Computed values

When Ag segregated at the Σ3 (112)[1-10] symmetric tilt grain boundary in fcc Rh (substituting for Rh 3.6 Å from the boundary plane, one solute atom per 0.71 nm²) is calculated with DFT (r2SCAN) (remark: this method missed its lab check), the segregation energy relative to a substitutional site in bulk Rh (negative = favorable segregation) is -0.12 eV.